DFT results

Within r2SCAN, an O atom (bonded to 2 Ga and 1 Zn; 2.74 Å from the defect) at an O vacancy holding one H (charge +1; as H on metal; the missing O was bonded to 1 Ga and 2 Zn; nearest metals Ga at 1.8 Å, Zn at 2.1 Å, Zn at 2.8 Å, In at 3.1 Å and Ga at 3.7 Å) in a-InGaZnO4 (low density, 4.75 g/cc) (remark: not checked against measurements; a learned potential made the glass; without the cell's charged background, about 0.2 eV higher per unit of positive charge; with the core hole its sign may differ) is found to have an initial-state O 1s core-level shift (CLS) from the mean O binding energy in the defect-free film of 1.33 eV and a change in the atom's initial-state O 1s binding energy on introducing the defect of 0.09 eV.